Computed values

Calculations on the (110) facet of barium scandium gold sulfide BaScAuS3 (Cmcm) (7.6 Å thick) with hybrid DFT (HSE06) yield a calculated minimum direct band gap of 2.779 eV. With hybrid DFT (HSE06), we obtain for YZr2Ga (Cmcm) a N(E) within ~0.2 eV of EF of 0.888 states/eV per atom. With DFT-LDA, we obtain for the iron aluminum silicide Fe14AlSi (P4/mmm) a N(E) within ~0.4 eV of EF of 1.126 states/eV per atom, a degree of spin polarisation around EF of 7.74 % and a largest local magnetic moment (spin contribution) of 2.335 μ_B. With hybrid DFT (HSE06), we obtain for a (010)-cut slab of hafnium titanium iridium oxide Hf2TiIrO8 (t_film ≈ 10 Å, surface ∥ parent {110}_tet) a net magnetization of 0.08 μB/atom. Calculations on the manganese cobalt gold nitride Mn2Co4Au2N (I4/mmm) with optB88-vdW (remark: doubtful: it includes the strain energy of another functional's geometry) yield a formation energy per atom of -0.03 eV atom⁻¹. Calculations on Mo substituting for Al in Pt3Al (I4/mcm) (1 in 8) with r2SCAN+D3(BJ)-ATM yield a N(E) within ~0.4 eV of EF of 0.495 states/eV per atom. Calculations on a neutral Y vacancy in BaYZn2Ge2 (P63/mmc) (36-atom cell) with DFT (r2SCAN) yield an average outward movement of the atoms coordinating the defect site of -0.127 Å and a maximum displacement of a host atom from its unrelaxed position of 0.288 Å. With DFT-LDA, we obtain for Al4 In2 Se1 Te5 (Cm) a harmonic average of the effective mass of holes over crystal directions of 1.021 m_e. With DFT (r2SCAN), we obtain for intermetallic Ag8Cu(0001) surface (R-3) (13.8 Å thick) a surface energy of 0.92 J m⁻². With SevenNet-l3i5 (machine-learned potential), we obtain for intermetallic Pt4Cu3 (I4/mmm) a softest optical mode frequency at q = 0 (negative if unstable) of 54.54 1/cm. Calculations on the silver zinc telluride AgZnTe2 (I-42d) with DFT (r2SCAN) yield a N(E) within ~0.2 eV of EF of 0.647 states/eV per atom. Calculations on intermetallic Ca4MgIn3 (R-3m) with DFT (r2SCAN) yield a N(E) within ~0.4 eV of EF of 0.460 states/eV per atom. With PBEsol+DMFT, we obtain for the calcium tantalum niobium oxide CaTa2NbO8 (Cm) a max. long-lived d moment (PM state) of 0.549 μ_B, a highest instantaneous on-site magnetic moment of the d electrons of 1.467 μ_B and a quasiparticle mass enhancement of 1.795. With DFT (PBEsol), we obtain for Ti8C3N5 (P-1) a N(E) within ~0.4 eV of EF of 0.334 states/eV per atom. Calculations on a neutral Si interstitial (Si_i) in titanium silicide Ti10Si7 (P-31m) (silicon-rich, 34 atoms/cell) with DFT (r2SCAN) yield a formation energy E_f of -0.32 eV. Calculations on the magnesium nickel arsenide MgNi6As4 (P-6m2) with LAK (remark: doubtful: it includes the strain energy of another functional's geometry) yield a formation energy per atom of -0.22 eV atom⁻¹. Calculations on the (100) facet of niobium silicide Nb3Si2 (P4/mbm) (6.7 Å thick) with optB88-vdW yield a calculated Eg of 0.00 eV. With hybrid DFT (HSE06), we obtain for intermetallic Sc4PdGa3(110) surface (P4/mmm) (4.7 Å thick) a calculated Eg of 0.00 eV. With DFT (PBEsol), we obtain for a neutral P interstitial in YZrP2 (R-3m) (28-atom cell, from the pure elements) a formation energy E_f of 3.19 eV. With SevenNet-0 (machine-learned potential), we obtain for the (100) facet of zirconium palladium silicide Zr2PdSi2 (Immm) (7.6 Å thick) a surface energy of 1.89 J m⁻². With DFT (r2SCAN), we obtain for a Co-for-Cd substitution (CoCd) in stannite Cu2CdSiTe4 (I-42m) (1 in every 4 substituted) a net magnetic moment of the simulation cell (spin only) of 3 μ_B and a largest local magnetic moment (spin contribution) of 2.327 μ_B. With DFT (PBEsol), we obtain for intermetallic Au4In4Sn3Bi (Pm) a calculated Eg of 0.00 eV. With DFT (r2SCAN), we obtain for rock-salt vanadium nitride a unit-cell edge length a of 4.100 Å, a density of 6.260 g/cc, a mean nearest-neighbour distance of 2.050 Å and a V–neighbour distance averaged over the 6 closest atoms of 2.050 Å. In experiments on it, a = 4.137 Å (fcc) and the density is 6.13 g/cm³ (rock-salt (B1), theoretical density from lattice constant). With DFT (r2SCAN), we obtain for a (010)-cut slab of Al2 Ga1 Rh1 Sc3 Sn2 (film thickness ca. 12 Å, Miller–Bravais indices {10-10} in the hexagonal parent, Hf substitution at the outermost Sc positions) a work function of 3.89 eV. With PET-OMat-S (machine-learned potential), we obtain for Fe6AlSi5 (Immm) an average volume per atom of 10.6 Å^3/atom. With rVV10, we obtain for a neutral Te vacancy (site 4 of 8) in Ge2BiSb3Te8 (Cm) (42-atom cell, from the pure elements) a formation energy E_f of 1.64 eV. With r2SCAN+SOC, we obtain for Cl substituting for C in Ti2AlC MAX phase (P63/mmc) (1 in 8) (remark: doubtful: it includes the strain energy of another functional's geometry) a substitution energy of 1.73 eV. Calculations on a neutral missing P atom (VP) (site 3 of 7) in Al1 As1 In7 P7 (Pm) (supercell size: 32 atoms, reference: pure elements) with DFT (PBEsol) yield a formation energy E_f of 2.47 eV. With HSE06+D3(BJ), we obtain for an isolated sheet of Nb2 S4 Se2 W1 (Cm) (1 monolayer) (remark: doubtful) a work function of 6.17 eV. With B3PW91, we obtain for a P-for-S substitution (PS) (site 6 of 8) in magnesium cadmium zinc sulfide Mg3Cd2Zn3S8 (Pm) (1 in every 16 substituted) (remark: doubtful: a missing or small moment may come from starting with too little spin, or none) a calculated largest Eg near the Fermi energy of 2.360 eV, a calculated gap between the highest occupied and lowest unoccupied levels of 0.000 eV, a net magnetic moment of the simulation cell (spin only) of 0.000 μ_B and a largest local magnetic moment (spin contribution) of 0.000 μ_B. Calculations on As1 Rh1 S1(010) surface (Pca21) (17.3 Å thick) with DFT-LDA yield an electron affinity χ of 4.89 eV. Calculations on Mn4OsSi (P2/m) with DFT (r2SCAN) yield a net magnetization of 2.13 μB/atom.